Computed values

Crystal  Space group  Functional  Average volume per atom [Å3/atom]
monoclinic Mg2Sc2MnS6  C2/m  MACE-MPA-0 (machine-learned potential)  19.4
trigonal HfNb3Si2C6  P3m1  r2SCAN  13.2
BaCu2Si  R3m  HISS  22.1
orthorhombic Sc4Bi3S  Cmmm  SevenNet-l3i5 (machine-learned potential)  25.1